First-principles data

Within GGA-PBEsol, CaTi2S4 [P2/m, no. 10] is found to have a shortest Ti–X distance (X any atom) of 2.406 Å.